DFT results

compound & symmetry & theory & result \\
\hline
InPbCsSe3 & Cmcm, no. 63 & r2SCAN+rVV10 & shortest In–Se distance 2.55 Å; shortest Pb–Se distance 3.07 Å; shortest Cs–Se distance 3.63 Å \\
NaPbN & P-1 & r²SCAN & smallest nitrogen–nitrogen separation d_min 1.18 Å; shortest Na–N distance 2.48 Å; smallest lead–lead separation d_min 3.14 Å \\
ZrPu4O10 & R-3m, no. 166 & r2SCAN+U & shortest Zr–O distance 2.15 Å; shortest Pu–O distance 2.30 Å \\
CsLa2AgSe4 & Cmcm & r2SCAN+rVV10 & shortest Ag–Se distance 2.63 Å; shortest La–Se distance 2.99 Å; shortest Cs–Se distance 3.47 Å \\
Co2Te3O10Se & Pnma, no. 62 & r2SCAN+U & shortest Se–O distance 1.72 Å; shortest Te–O distance 1.87 Å; shortest Co–O distance 2.03 Å \\
Zn6CuRhSr2 & Fm-3m, no. 225 & r²SCAN & shortest Cu–Zn distance 2.33 Å; shortest Rh–Zn distance 2.40 Å; shortest Sr–Zn distance 3.34 Å \\
AuSrBaSi3 & Fmmm, no. 69 & r²SCAN & smallest silicon–silicon separation d_min 2.35 Å; shortest Au–Si distance 2.47 Å; shortest Sr–Si distance 3.37 Å; shortest Ba–Au distance 3.45 Å \\
ordered Ta1.5Nb1.5Sn & R32, no. 155 & r²SCAN & shortest Ta–Nb distance 2.65 Å; shortest Nb–Sn distance 2.96 Å \\
TlRbGeSe2S & C2/m, no. 12 & r2SCAN+rVV10 & shortest Ge–S distance 2.29 Å; shortest Ge–Se distance 2.30 Å; shortest Tl–Se distance 3.05 Å; shortest Rb–Se distance 3.46 Å \\
Pt2ZrY & Amm2, no. 38 & r²SCAN & shortest Y–Pt distance 2.79 Å; shortest Zr–Pt distance 2.84 Å \\
NpLi8O6 & R-3, no. 148 & r²SCAN & shortest Li–O distance 1.88 Å; shortest Np–O distance 2.25 Å \\
BaGe2 & Pnma, no. 62 & r²SCAN & smallest germanium–germanium separation d_min 2.53 Å; shortest Ba–Ge distance 3.41 Å \\
PuKRb2Br6 & P2_1/c, no. 14 & r2SCAN+rVV10 & shortest Pu–Br distance 2.85 Å; shortest K–Br distance 3.16 Å; shortest Rb–Br distance 3.39 Å \\
Al3Ga2Mg & C2/m, no. 12 & r²SCAN & shortest Ga–Al distance 2.66 Å; shortest Mg–Ga distance 2.87 Å \\
SrTlPO4 & P2_1/m, no. 11 & r2SCAN+rVV10 & shortest P–O distance 1.54 Å; shortest Sr–O distance 2.47 Å; shortest Tl–O distance 2.68 Å \\
BiLa2Sb4 & P-4m2, no. 115 & r2SCAN+rVV10 & shortest Bi–Sb distance 3.12 Å; smallest antimony–antimony separation d_min 3.12 Å; shortest La–Sb distance 3.30 Å \\
IrFe5 & Cmmm, no. 65 & r²SCAN & smallest iron–iron separation d_min 2.49 Å; shortest Fe–Ir distance 2.53 Å \\
Tl3Ac2SbTe6 & C2/m & r2SCAN+rVV10 & shortest Sb–Te distance 3.11 Å; shortest Ac–Te distance 3.31 Å; shortest Tl–Te distance 3.42 Å \\
UScTe3 & Cmcm, no. 63 & r2SCAN+rVV10 & shortest Sc–Te distance 2.83 Å; shortest U–Te distance 3.14 Å \\
RbInPaCl6 & P-31c & r2SCAN+rVV10 & shortest Pa–Cl distance 2.65 Å; shortest In–Cl distance 3.16 Å; shortest Rb–Cl distance 3.28 Å \\
BiRbCs & R3m, no. 160 & r2SCAN+rVV10 & smallest bismuth–bismuth separation d_min 3.11 Å; shortest Cs–Bi distance 3.65 Å; shortest Rb–Bi distance 3.70 Å; smallest cesium–cesium separation d_min 3.81 Å \\
GaAuV4N2 & P-6m2, no. 187 & r²SCAN & shortest V–N distance 1.99 Å; shortest V–Ga distance 2.70 Å; shortest V–Au distance 2.81 Å \\
ZnLa7 & Fm-3m, no. 225 & r²SCAN & smallest lanthanum–lanthanum separation d_min 3.60 Å; shortest La–Zn distance 3.60 Å \\
RbZn4As3 & R-3m & r²SCAN & shortest Zn–As distance 2.43 Å; shortest Rb–As distance 3.48 Å \\